Computed values

the reaction CH3CH2I* → CH2CH2I* + H* on Ru(0001) precovered with 2.9 CH2CHCH2 per nm², 1.02 nm² cell by RPBE//rev-vdW-DF2 (remark: the reactant is unbound in this method, so this means little) -> Ea from the adsorbed reactant 1.43 eV